Simulation summary

Ru diffusion in bulk Ir was studied in RPBE (remark: the same calculation in r2SCAN missed its lab check; not relaxed in its magnetic state), where its energy of substitutional Ru paired with an Ir-site vacancy, relative to the lowest-energy Ru state there equals 1.57 eV.